Computed values

WTeS on PdSe2 by HSE06 with r²SCAN's spin-orbit shift => computed energy gap of PdSe₂ 2.252 eV, computed energy gap of WTeS 1.649 eV